Computed values

SiClN(CH3)2 surface species on a NiSi2(111) slab with silicon termination by RPBE//rev-vdW-DF2 (remark: the same calculation in rev-vdW-DF2 missed its lab check) → formation energy with gas-phase CH4, NH3, SiH4, HCl and H2 molecules as reference 1.37 eV
surface vacancy on fcc Ir(100), extended 175-site supercell, bulk-truncated surface by r2SCAN meta-GGA (remark: not checked against measurements) → energy of formation relative to the bulk 0.69 eV
O-site Cl in amorphous In-Zn mixed oxide ([In]:[Zn] = 1:5), O site with nearest neighbors before doping at 1.96, 1.98, 2.00 Å (Zn) and 2.23 Å (In), EC − EF = 0, energies referred to ½Cl2 and ½O2 by HISS (remark: a learned potential made the glass; not checked against measurements; one site in one model) → ΔEf (charge +1) 1.75 eV
C(CF3)CHC(CF3)OSiHO ring adsorbed on Rh(111) by r2SCAN+rVV10//rev-vdW-DF2 (remark: the same calculation in rev-vdW-DF2 missed its lab check; the slab's lower magnetic state isn't used) → formation energy with gas-phase HF, CH4, H2O, SiH4 and H2 molecules as reference 5.88 eV
cyclo[CCCCHCH] adsorbed on Al/Ir-terminated IrAl(110) by rev-vdW-DF2 (remark: this method missed its lab check) → formation energy relative to CH4(g) and H2(g) 7.80 eV
an interstitial N2 molecule in amorphous In-Ga oxide (In:Ga = 1:5), mean over sites beside voids, Fermi level at the conduction band minimum, against N2 gas by HSE06 hybrid DFT (remark: a learned potential made the glass; not checked against measurements; without dispersion) → ΔEf (charge 0) 1.36 eV
interstitial Cl in amorphous In-Ga-Zn oxide (In:Ga:Zn = 1:3:2), at a site where it rests at charge -1 as a chloride ion, with Cl bonded to Ga at 2.42 Å, In at 2.70 Å, Zn at 2.78 Å, Fermi level at the conduction band minimum, against ½Cl2 by HISS (remark: a learned potential made the glass; not checked against measurements; one site in one model) → ΔEf (charge -1) -1.62 eV
CoCl* on Si-terminated CoSi2(111) precovered with 16.1 Si*/nm², periodic surface cell of 1.12 square nanometres by r2SCAN+rVV10//rev-vdW-DF2 (remark: the same calculation in rev-vdW-DF2 missed its lab check on clean surfaces) → energy of formation from Co(s), HCl(g) and H2(g) -0.73 eV, shift in adsorption energy vs. the clean surface (positive if weaker) 0.32 eV
C(CH2CH3)(O)CCCHCH ring adsorbed on Ru(10-15) by rev-vdW-DF2 (remark: this method missed its lab check) → reaction energy to form it from the gases CH4, H2O and H2 5.87 eV
N_O defect in a-In-Ga-Zn-O with a cation ratio of In:Ga:Zn = 1:1:2, substituting for O that had bonds to Ga (1.90 Å), Zn (2.08 and 2.25 Å) and In (2.09 Å), n-type limit (EF at CBM), ½N2 and ½O2 reservoirs by HSE06 hybrid DFT (remark: a learned potential made the glass; not checked against measurements, and a related check on crystals missed; a single hole may be bound too weakly; one site in one model) → ΔEf (charge 0) 4.66 eV
interstitial O in amorphous InGaZnO4 of low density (5.53 g/cm³), at a site where it rests at charge 0 as a peroxide ion, with O bonded to Zn at 2.00 Å, Ga at 2.05 Å, In at 2.38 Å, and O bonded to Zn at 1.97 Å, Zn at 2.11 Å, Fermi level at the conduction band minimum, against ½O2 by r2SCAN meta-GGA (remark: a learned potential made the glass; not checked against measurements, and a related check on crystals missed; one site in one model; includes a lasting rearrangement of the glass) → ΔEf (charge -2) -0.91 eV
interstitial fluorine in amorphous indium gallium zinc oxide (In:Ga:Zn = 1:3:6), site of a threefold-coordinated fluoride anion at charge -1, F bound to Zn at 1.97 and 2.23 Å and In at 2.27 Å, EF at the bottom of the conduction band, ½F2 reference by HSE06 (relaxed in HSE06) (remark: a learned potential made the glass; not checked against measurements; one site in one model) → ΔEf (charge -1) -3.07 eV
CH3CH(C)CH3 on Al-terminated γ-TiAl(110) by RPBE//rev-vdW-DF2 (remark: the same calculation in rev-vdW-DF2 missed its lab check) → formation energy relative to CH4(g) and H2(g) 3.93 eV
an O vacancy near the interface of SiO2 on the polar faces of GaN, 5.8 Å into the amorphous SiO2 from interface 1, the Ga face, (0001), of GaN against SiO2, at a site bonded to 2 Si, Fermi level at the VBM of GaN, against O2 molecules by r2SCAN meta-GGA (remark: one site in one model; not converged with the cell's size; not checked against measurements) → ΔEf, charge state +2 2.51 eV
N_O defect in a-In-Ga-Zn-O with a cation ratio of In:Ga:Zn = 1:4:1, site: O, original coordination: 2 Ga (1.83, 1.87 Å) + 1 In (2.25 Å), Fermi level: CBM, reference states: ½N2 and ½O2 by HISS (remark: a learned potential made the glass; not checked against measurements, and a related check on crystals missed; one site in one model) → ΔEf (charge +1) 6.95 eV, ΔEf (charge -1) 3.53 eV
N on O's site in amorphous In-Zn oxide (In:Zn = 1:2), at an O site originally bonded to Zn at 2.02 Å, Zn at 2.04 Å, In at 2.09 Å, In at 2.16 Å, Fermi level at the conduction band minimum, against ½N2 and ½O2 by HSE06 hybrid DFT (remark: a learned potential made the glass; not checked against measurements, and a related check on crystals missed; one site in one model) → ΔEf (charge +1) 5.20 eV, ΔEf (charge -1) 4.35 eV